Simulation summary

Calculations on PdCaLiH3 (P6_3/mmc) with r2SCAN yield a calculated least direct gap of 1.51 eV.